DFT results

With DFT-PBEsol, we obtain for CdAlAsO (Pca21) a formation energy of -0.9 eV/atom.
With rev-vdW-DF2, we obtain for Ti2As (I4/mmm) (remark: doubtful: it includes the strain energy of another functional's geometry) a formation energy of -0.9 eV/atom.
With DFT-HSE06, we obtain for TiAlSi (P-62m) (remark: doubtful: it includes the strain energy of another functional's geometry) a formation energy of -0.4 eV/atom.
Calculations on chalcopyrite AuInTe2 with DFT-PBEsol yield a formation energy of -0.2 eV/atom.
Calculations on Rb4HCl3 (Cmmm) with MACE-MPA-0 (machine-learned potential) yield a formation energy of -1.6 eV/atom.
With r2SCAN+SOC, we obtain for RbZnAuS2 (Cmme) a formation energy of -0.9 eV/atom.
With DFT-PBEsol, we obtain for Ti3Te (Cmcm) a formation energy of -0.4 eV/atom.
With DFT (LDA), we obtain for Zr4CN3 (P2/m) (remark: doubtful: it includes the strain energy of another functional's geometry) a formation energy of -1.8 eV/atom.
Calculations on V4PtZn (P4/mmm) with DFT-PBEsol yield a formation energy of -0.2 eV/atom.
With HSE06+D3(BJ), we obtain for IrSnSe4 (C2/m) a formation energy of -0.4 eV/atom.
Calculations on Li2Sn2Se3 (C2/m) with DFT-PBEsol yield a formation energy of -0.7 eV/atom.
With r2SCAN+D3(BJ), we obtain for AsSe3S2F (P1) a formation energy of -0.4 eV/atom.